reaction GeCl(NH₂)₂(g) + e⁻ → GeCl(NH₂)(g) + NH₂⁻(g)
functional: r2SCAN-D4//ωB97X-D3(BJ)
remark: not checked against measurements
thermodynamic threshold (T = 0 K): 0.93 eV

electron-attachment-induced fragmentation of vapor-phase SiFClBr into SiFBr⁻ and neutral Cl
functional: ωB97M-V//ωB97X-D3(BJ)
remark: not checked against measurements
thermodynamic threshold (T = 0 K): 1.81 eV

gas-phase ion-pair formation e⁻ + EtCpH → C7H9⁺ (SMILES C[CH]C1=CC=CC1) + H⁻ + e⁻, parent molecule: 1-ethylcyclopentadiene
functional: PBE0-D3(BJ)//ωB97X-D3(BJ)
remark: not checked against measurements
thermodynamic threshold (T = 0 K): 9.13 eV

gas-phase reaction e + ZrF₂(OH)₂ → OH⁺ + ZrF₂(OH) + 2e
functional: r2SCAN-D4//ωB97X-D3(BJ)
remark: not checked against measurements
thermodynamic threshold (T = 0 K): 18.35 eV

gas-phase dissociative ionization e⁻ + EtPO3H2 → CH2P(O)(OH)2 + CH3⁺ + 2 e⁻, parent molecule: ethylphosphonic acid
functional: B2GP-PLYP-D3(BJ)//ωB97X-D3(BJ)
remark: not checked against measurements
thermodynamic threshold (T = 0 K): 13.54 eV

gas-phase dissociative ionization e⁻ + InMe(OH)2 → InMe(OH) + OH⁺ + 2 e⁻
functional: PBE0-D3(BJ)//ωB97X-D3(BJ)
remark: not checked against measurements
thermodynamic threshold (T = 0 K): 16.53 eV

the gas-phase ion-pair formation e⁻ + ScCl2I → ScCl2⁺ + I⁻ + e⁻
functional: ωB97M-V//ωB97X-D3(BJ)
remark: not checked against measurements
thermodynamic threshold (T = 0 K): 7.76 eV

the gas-phase dissociative ionization e⁻ + La(SH)2 → La(SH)⁺ + SH + 2 e⁻
functional: r2SCAN-D4//ωB97X-D3(BJ)
remark: not checked against measurements
thermodynamic threshold (T = 0 K): 9.39 eV

gas-phase dissociative ionization e⁻ + InF3(SMe2) → InF2(SMe2) + F⁺ + 2 e⁻
functional: PBE0-D3(BJ)//ωB97X-D3(BJ)
remark: not checked against measurements
thermodynamic threshold (T = 0 K): 21.98 eV

the gas-phase ion-pair formation e⁻ + C6F12O → CF3CF2C(O)C(CF3)2⁺ (rearranged) + F⁻ + e⁻, parent molecule: perfluoro(2-methyl-3-pentanone)
functional: r2SCAN-D4//ωB97X-D3(BJ)
remark: not checked against measurements
thermodynamic threshold (T = 0 K): 9.13 eV

the gas-phase dissociative ionization e⁻ + TiF4(NCMe) → TiF3(NCMe) + F⁺ + 2 e⁻, NCMe: acetonitrile
functional: B2GP-PLYP-D3(BJ)//ωB97X-D3(BJ)
remark: not checked against measurements
thermodynamic threshold (T = 0 K): 22.75 eV

gas-phase dissociative ionization e⁻ + RhCp(C2H4)2 → RhCp(C2H4)⁺ + C2H4 + 2 e⁻
functional: ωB97M-V//ωB97X-D3(BJ)
remark: not checked against measurements
thermodynamic threshold (T = 0 K): 8.17 eV